Computed values

| Crystal | Symmetry | Functional | Remark | V/N [Å^3/atom] |
|---|---|---|---|---|
| tetragonal K2MnI5Cl | I4mm | r2SCAN | - | 37.4 |
| rhombohedral Ru2CoNi | R-3m | MACE-MPA-0 (machine-learned potential) | - | 12.6 |
| tetragonal Mg4GaSn | P4/mmm | MS-PBEl | - | 24.6 |
| V2Al3 | P4/m | PBEsol | - | 14.1 |
| monoclinic Sc2AsTe | C2/m | PBEsol | - | 22.1 |
| monoclinic GaAlS2Se | Cm | r2SCAN+rVV10 | - | 22.6 |
| trigonal Mo3RuCo2Si3 | P3m1 | r2SCAN | - | 14.8 |
| WRu | Pmma | PET-OMAD-S (machine-learned potential) | - | 14.5 |
| Mo2VSe6 | Cm | rev-vdW-DF2 | - | 20.0 |
| monoclinic Al5As3Sb2 | Cm | r2SCAN | - | 25.4 |
| orthorhombic Co4Pd3 | Immm | MEAM (force field) | doubtful: it relaxed to a cell whose proportions differ from the given one's by over 8% | 12.8 |
| Ta2BP | P63/mmc | r2SCAN | - | 14.0 |
| tetragonal Ta4Ru2NiPdSn4 | I-4 | MACE-MPA-0 (machine-learned potential) | - | 19.3 |
| tetragonal Zr4CuGa | I422 | SevenNet-0 (machine-learned potential) | - | 20.0 |
| Co2Ge | Pnma | r2SCAN | doubtful | 11.3 |
| tetragonal BaGa3Al | I4mm | r2SCAN+SOC | - | 22.7 |